When ZrNF (F-43m) is calculated with PBE+U, the lowest zone-centre optic mode frequency (negative when imaginary) is 258.4 cm-1.

When trigonal Pt5SSe5Te4 (No. 156) is calculated with GGA-PBE (remark: doubtful: the average over energy may be far from the value at the Fermi level itself, and can even change the other way), the electronic DOS in a window of about ±0.4 eV centered on the Fermi energy is 0.316 states/eV per atom.

We ran MS2 on otavite (CdCO3) (R-3c) and found that its mh* (harmonic average over directions) is 1.636 m0.

When Pb2TiSnO6 (P4/mmm) is calculated with GGA-PBEsol, the lowest zone-centre optic mode frequency (negative when imaginary) is -175.7 cm-1.